Simulation summary

the reaction Co(CH3CH(CH3)NC(CH2)NCH(CH3)CH3)* → Co* + CH3CH(CH3)NC(CH2)NCH(CH3)CH3* on Si-terminated CoSi2(111) / harmonic transition-state theory on RPBE//rev-vdW-DF2 (remark: the saddle has no imaginary mode on a rigid slab; DFT didn't follow the whole path; the saddle is mainly another motion than the bond's breaking) / log10 k_fwd (s⁻¹) at 200 °C 4.9 / log10 k_fwd (s⁻¹) at 300 °C 6.4 / log10 k_fwd (s⁻¹) at 400 °C 7.4 / log10 of the backward rate constant in site⁻¹ s⁻¹ at 300 °C and unit coverages 5.2
dissociation of Rh(CO)4* into Rh(CO)3* and CO* on the Rh(111) surface precovered with CO at 4.0 nm⁻², 1.01 nm² cell / harmonic transition-state theory on rev-vdW-DF2 (remark: this method missed its lab check on clean surfaces' barriers; a ligand is bound by another atom than usual) / log10 k_fwd (s⁻¹) at 200 °C 11.5 / log10 k_fwd (s⁻¹) at 300 °C 11.8 / log10 k_fwd (s⁻¹) at 400 °C 12.0
the reaction Al(C2H5)3I* → Al(C2H5)3* + I* on Al-terminated Al3Ta(110) / harmonic transition-state theory on rev-vdW-DF2 (remark: this method missed its lab check on barriers; only an estimate, as no saddle converged) / log10 k_fwd (s⁻¹) at 200 °C 9.5 / log10 k_fwd (s⁻¹) at 300 °C 10.1 / log10 k_fwd (s⁻¹) at 400 °C 10.5 / log10 of the backward rate constant in site⁻¹ s⁻¹ at 300 °C and unit coverages 7.3
dissociation of CH2NH2* into CHNH2* and H* on N-terminated ε-TaN(10-11) / harmonic transition-state theory on RPBE//rev-vdW-DF2 / log10 k_fwd (s⁻¹) at 200 °C 5.1 / log10 k_fwd (s⁻¹) at 300 °C 6.4 / log10 k_fwd (s⁻¹) at 400 °C 7.4 / log10 of the backward rate constant in site⁻¹ s⁻¹ at 300 °C and unit coverages 1.1
cyclo[CH(SiCl3)CHCHCHCH]* to cyclo[CH(SiCl2)CHCHCHCH]* + Cl* over Ru/Si-terminated CsCl-type RuSi(110) / harmonic transition-state theory on r²SCAN+rVV10//rev-vdW-DF2 (remark: the same calculation in rev-vdW-DF2 missed its lab check on barriers; DFT didn't follow the whole path) / log10 k_fwd (s⁻¹) at 200 °C -3.0 / log10 k_fwd (s⁻¹) at 300 °C -0.2 / log10 k_fwd (s⁻¹) at 400 °C 1.8 / log10 of the backward rate constant in site⁻¹ s⁻¹ at 300 °C and unit coverages -7.1 / log10 of the reactive sticking probability at 300 °C -6.2
the reaction CH3Br* → CH3* + Br* on Mo(111) / harmonic transition-state theory on optB88-vdW//rev-vdW-DF2 (remark: the same calculation in rev-vdW-DF2 missed its lab check on barriers) / log10 k_fwd (s⁻¹) at 200 °C 11.7 / log10 k_fwd (s⁻¹) at 300 °C 11.9 / log10 k_fwd (s⁻¹) at 400 °C 11.9 / log10 of the backward rate constant in site⁻¹ s⁻¹ at 300 °C and unit coverages -8.9 / log10 of the reactive sticking probability at 300 °C 0.0
surface reaction Si2H6(ads) + F(ads) → SiH3SiH2(ads) + HF(ads) on Si-terminated C49 TiSi2(021) (a < c < b setting) / harmonic transition-state theory on optB88-vdW//rev-vdW-DF2 (remark: the same calculation in rev-vdW-DF2 missed its lab check on barriers; a lower path, on which other bonds change too, may exist) / base-10 logarithm of the per-site forward rate constant in s⁻¹ at 200 °C and unit coverages -1.4 / base-10 logarithm of the per-site forward rate constant in s⁻¹ at 300 °C and unit coverages 1.1 / base-10 logarithm of the per-site forward rate constant in s⁻¹ at 400 °C and unit coverages 2.9 / log10 of the backward rate constant in site⁻¹ s⁻¹ at 300 °C and unit coverages 5.8
surface reaction cyclo[CCCHCHCH]* → CCHCHCHC* on a TaSi2(10-12) surface terminated by Si / harmonic transition-state theory on r²SCAN+rVV10//rev-vdW-DF2 (remark: the same calculation in rev-vdW-DF2 missed its lab check on barriers; the surface itself rearranges) / log10 k_fwd (s⁻¹) at 200 °C 0.0 / log10 k_fwd (s⁻¹) at 300 °C 2.5 / log10 k_fwd (s⁻¹) at 400 °C 4.3
the reaction Ti(CH3)I3* → TiI3* + CH3* on Al-terminated γ-TiAl(110) / harmonic transition-state theory on rev-vdW-DF2 (remark: this method missed its lab check on barriers) / log10 k_fwd (s⁻¹) at 200 °C 8.4 / log10 k_fwd (s⁻¹) at 300 °C 9.4 / log10 k_fwd (s⁻¹) at 400 °C 10.0 / log10 of the backward rate constant in site⁻¹ s⁻¹ at 300 °C and unit coverages 9.2
reaction Al(acac)(CH3)* → Al(acac)* + CH3* on Al-terminated θ-CuAl2(001) precovered with 10.9 O per nm², 1.46 nm² cell, acac: acetylacetonate / harmonic transition-state theory on r²SCAN+rVV10//rev-vdW-DF2 (remark: the same calculation in rev-vdW-DF2 missed its lab check on clean surfaces' barriers; the surface itself rearranges; the layer rearranges into a lower form than its reference; the layer has a lower arrangement that the search missed; the barrier may be too high, as the path starts above the reactants' lowest state; counts from the reactant's rearranged layer; the top may be too high, as its layer is in a higher form than the reactant's; may include a further rebuilding of the surface; the path may rise further; only an estimate, as no saddle converged) / log10 k_fwd (s⁻¹) at 200 °C -4.8 / log10 k_fwd (s⁻¹) at 300 °C -2.3 / log10 k_fwd (s⁻¹) at 400 °C -0.5
the reaction Co(acac)2* → Co(CH3C(O)CHC(CH2)O)(acac)* + H* on Co/Si-terminated CoSi(100), acac: acetylacetonate / harmonic transition-state theory on r²SCAN+rVV10//rev-vdW-DF2 (remark: the same calculation in rev-vdW-DF2 missed its lab check on barriers; may be bound too weakly, as this method favours another spin; the slab's lower magnetic state isn't used) / log10 k_fwd (s⁻¹) at 200 °C 6.7 / log10 k_fwd (s⁻¹) at 300 °C 7.5 / log10 k_fwd (s⁻¹) at 400 °C 8.1 / log10 of the reactive sticking probability at 300 °C 0.0
formation of AlH3* and N(CH3)3* from AlH3(N(CH3)3)* on the (111)-oriented Cu surface / harmonic transition-state theory on r²SCAN+rVV10//rev-vdW-DF2 (remark: the same calculation in rev-vdW-DF2 missed its lab check on barriers; it probably has a faster way to split) / log10 k_fwd (s⁻¹) at 200 °C 5.6 / log10 k_fwd (s⁻¹) at 300 °C 7.0 / log10 k_fwd (s⁻¹) at 400 °C 8.0 / log10 of the backward rate constant in site⁻¹ s⁻¹ at 300 °C and unit coverages 8.9 / log10 of the reactive sticking probability at 300 °C 0.0